Calculated properties

Formula & Case & Functional & Remark & Built-in potential difference at zero D field (electron SBH, top minus bottom) [V] \\
\hline
a shorted capacitor of polar (Pca21) Hf0.5Zr0.5O2 (001) between W(110) electrodes & 8 cation planes thick, ordered alloy, bcc W strained to fit the film, abrupt single-domain model, polarization counted from cubic fluorite, with Zr in place of all the outermost cations at its top interface & r2SCAN+rVV10 & not checked against measurements; such voltages were far off in lab checks, mostly with the wrong sign & 0.04 \\
short-circuited Rh(111)/Hf$_{0.5}$Zr$_{0.5}$O$_{2}$(111)/Rh(111) capacitor with the film in the ferroelectric Pca2_1 phase & 6 cation planes thick, ordered alloy, fcc Rh strained to fit the film, abrupt single-domain model, polarization counted from cubic fluorite, with 1 O removed for each outermost cation at its top interface & LDA on r2SCAN+rVV10 geometries & not checked against measurements; such voltages were far off in lab checks, mostly with the wrong sign & -0.45 \\
ferroelectric o-phase (Pca21) Hf$_{0.5}$Zr$_{0.5}$O$_{2}$ (001) layer between two grounded N-terminated TiN (111) contacts & 8 cation planes thick, ordered alloy, rock-salt TiN strained to fit the film, abrupt single-domain model, polarization counted from cubic fluorite, with 1/2 O added and 1/2 H added for each outermost cation at its top interface & RPBE on r2SCAN+rVV10 geometries & not checked against measurements; an electrode reconstructed; such voltages were far off in lab checks, mostly with the wrong sign & -0.34 \\
a shorted capacitor of polar (Pca21) Hf0.5Zr0.5O2 (001) between Mo(110) electrodes & 8 cation planes thick, ordered alloy, bcc Mo strained to fit the film, abrupt single-domain model, polarization counted from cubic fluorite, with Nb in place of the metal of the electrode's first plane at its top interface & RPBE on r2SCAN+rVV10 geometries & not checked against measurements; such voltages were far off in lab checks, mostly with the wrong sign & -0.44 \\